Computed values

Task: estimate the r²SCAN result for CdSiO3 (R-3, no. 148).
Answer: net moment 0.00 μB per atom

Q: What does r²SCAN give for Er4Al2O9 (P21/c, no. 14) (remark: 4f moments left out)?
A: The net moment is 0.00 μB per atom.

Q: What does r²SCAN+rVV10 give for Na3Y4Ir2I6 (Pm, no. 6)?
A: The net moment is 0.00 μB per atom.

Task: estimate the r²SCAN+rVV10 result for Na2Ba3Te2F4 (I4/mmm, no. 139).
Answer: net moment 0.00 μB per atom

Q: What does r²SCAN give for Li2Pb2Te3 (P-3m1)?
A: The net moment is 0.00 μB per atom.

Q: What does r²SCAN+rVV10 give for AuSbO3 (C2/m, no. 12)?
A: The net moment is 0.00 μB per atom.

Task: estimate the r²SCAN result for Ca3(BH4)3As (P-43m, no. 215).
Answer: net moment 0.00 μB per atom

Task: estimate the r²SCAN result for La3Lu (I4/mmm, no. 139).
Answer: net moment 0.00 μB per atom